Computed values

Compound & Space group & Method & Reflectivity at 450 nm [%] & Reflectivity at 550 nm [%] & Reflectivity at 633 nm [%] & Reflectivity at 650 nm [%] \\
\hline
LaAlGe & P6̄m2 & r²SCAN & 41 & 42 & 50 & 52 \\
YRh & Cmcm & r²SCAN & 57 & 59 & 59 & 59 \\
NiInGe & F-43m & r²SCAN & 69 & 60 & 47 & 47 \\
La4GeAs2Te & P2/m & r²SCAN+rVV10 & 33 & 32 & 32 & 32 \\
YSc₂ZrN₄ & R3m & r²SCAN & 24 & 14 & 4 & 5 \\
TiPtGa₂ & Cmcm & r²SCAN & 50 & 53 & 52 & 52 \\
CaZn₄Sn₃ & P4/mmm & r²SCAN & 64 & 59 & 56 & 56 \\
LiB₁₅ & Imma & r²SCAN & 30 & 29 & 30 & 30 \\
Fe2Co3Si & Cmmm & r²SCAN & 52 & 50 & 52 & 52 \\
Co₂RuGaC & P4/mmm & r²SCAN & 47 & 52 & 55 & 56 \\
Zn2In2Ga3 & C2/m & r²SCAN & 89 & 88 & 88 & 87 \\
Ir5In7 & I4mm & r²SCAN & 47 & 51 & 56 & 58 \\